DFT results

uncovered, distorted (100) face of TaN in its cubic phase, surface Ta atom (bonded to 4 N, and to P of the adsorbate; 0.7 Å below the adsorbate-free surface's top heavy atom; one of 2 alike) beside reacted PCl3 (split into P (on N and Ta) and 3 × Cl (on Ta)), surface concentration Γ = 0.65 nm⁻² by r2SCAN ΔSCF on r2SCAN+rVV10 geometries (remark: its lab check passed, but had no case like this; the thin slab distorts; the surface is metastable, as it has a lower form; the slab is probably too thin, so it may be 0.4 eV off; its calibration, in a metal, may not carry over; other products may be lower) -> binding energy of the Ta 4f7/2 photoemission line (zero at the Fermi level, calibrated using one measured line) 23.48 eV
clean (110) surface of tantalum, surface Ta atom (bonded to 10 Ta, and to C and O of the adsorbate; 0.1 Å above the adsorbate-free surface's top heavy atom) beside intact adsorbed acetic acid, surface concentration Γ = 0.81 nm⁻² by RPBE ΔSCF on r2SCAN+rVV10 geometries (remark: at best metastable, as a reacted form is lower) -> binding energy of the Ta 4f7/2 photoemission line (zero at the Fermi level, calibrated using one measured line) 22.14 eV, Ta 4f7/2 BE shift from the substrate signal 0.57 eV